Calculated properties

AlGa3O6 [R3], +1.5% biaxial strain in the (0001) plane by PBE → static dielectric constant 16.0
Al2 Ga1 In1 Se6 [R3, no. 146] by MACE-MPA-0 (machine-learned potential) → shear modulus (Hill average) 21.70 GPa, Young's modulus (Hill average) 58.41 GPa, elastic constant C11 102.4 GPa, elastic constant C12 57.23 GPa, elastic constant C13 37.75 GPa, elastic constant C33 101.1 GPa
Cu2 In2 S3 Se1 [C2, no. 5] by PET-MAD-S 1.6+D3(BJ) (machine-learned potential) (remark: without LO-TO splitting) → highest zone-center phonon frequency 317 cm⁻¹
L12 Ni3Pd [Pm-3m] by PBE → density of states within about 0.2 eV of the Fermi level 1.577 states/eV per atom, spin polarisation near the Fermi level -80.53 %, largest spin moment on one atom 0.740 μB
sodium cobalt oxide (NaCoO2) [Pmmn, no. 59], uniaxial strain ε = +1% along [001] by PBE → largest spin moment on one atom 1.597 μB, energy relative to the unstrained cell 0.471 meV/atom, uniaxial stress, positive in tension 1.573 GPa
Mo1 S2 Se2 W1 [Pm, no. 6] by GFN1-xTB (tight binding) (remark: doubtful) → mean electron effective mass 0.96 electron masses
Pb4Sn3Se7 [R-3m], R-3m order with 43% unlike pairs by MACE-MPA-0 (machine-learned potential) → volume 29.1 Å³ per atom
Mo [Im-3m] by PBE+SOC → density of states within about 0.2 eV of the Fermi level 0.630 states/eV per atom, mean Fermi velocity 7.776 10⁵ m/s
Nb1 S2 Se2 Ta1 [P3m1, no. 156] by PBE+D3(BJ) → calculated band gap 0.00 eV
Ge1 Hf2 O8 Si1 [Cmm2, no. 35] by GLLB-SC → mean electron effective mass 0.61 electron masses
Al1 Ga1 N1 P1 [Pmm2, no. 25] by PBE → volume 15.5 Å³ per atom
Mo3 N4 W1 [P3m1, no. 156], +0.8% isotropic strain within the (0001) plane by LDA → density of states within about 0.4 eV of the Fermi level 0.391 states/eV per atom, energy relative to the unstrained cell 2.850 meV/atom, mean in-plane stress, positive in tension 5.915 GPa
ScPt [Pm-3m], on the lattice of ScRu by PBE → calculated band gap 0.00 eV [observed: unstrained ScPt (CsCl type, Pm-3m): band gap 0 eV (a metal, no gap)]
In1 N3 Sc1 Y1 [P3m1, no. 156] by RPBE → mean electron effective mass 0.48 electron masses
Ba3 F2 In2 O5 [I4/mmm, no. 139] by PBEsol (remark: without LO-TO splitting) → highest zone-center phonon frequency 674 cm⁻¹
brookite TiO2 [Pbca] by rigid-ion Morse (force field) → bulk modulus 209 GPa [observed: TiO2 (rutile, P42/mnm): bulk modulus 222 GPa (isothermal, K' fixed at 4, high-pressure compression)]
Cr1 Mo7 N8 [P3m1, no. 156] by PBE → calculated band gap 0.00 eV
antifluorite Mg2Ge [Fm-3m] by r2SCAN → density 3.139 g/cm³, mean distance to the nearest neighbour 2.751 Å, lattice constant a 6.354 Å, mean distance from the Ge site to its 8 nearest neighbours 2.751 Å [observed: density 3.09 g/cm³ (cubic), a = 6.379 Å (CaF2 type, powder X-ray diffraction)]
In3 Ni1 Pd1 [P3m1, no. 156], uniaxial strain ε = +1.5% along [11-20] by PBEsol → density of states within about 0.2 eV of the Fermi level 0.311 states/eV per atom, energy relative to the unstrained cell 1.377 meV/atom, uniaxial stress, positive in tension 1.600 GPa
Cr2 Se2 Te1 [R3m, no. 160] by rev-vdW-DF2 → volume 21.3 Å³ per atom
Ba1 Lu2 Zr1 [P-6m2, no. 187] by PET-OMat-S (machine-learned potential) → formation energy 0.25 eV per atom
rutile GeO2 [P42/mnm] by TASK → calculated band gap 2.56 eV [observed: optical gap 5.35 eV (rutile, direct-allowed transition)]
Cd2 Mg2 Se3 Te1 [Cm, no. 8], +1.2% isotropic strain within the (001) plane by PBE → lattice constant a 14.77 Å, lattice constant b 4.461 Å, lattice constant c 7.496 Å, density 4.376 g/cm³, mean distance to the nearest neighbour 2.656 Å, shortest distance from Mg to its first shell of neighbours 2.605 Å
InBN2 [P-6m2] by rev-vdW-DF2 → density 5.311 g/cm³, mean distance to the nearest neighbour 1.901 Å, lattice constant a 3.292 Å, lattice constant c 5.118 Å, mean distance from the In site to its 3 nearest neighbours 1.901 Å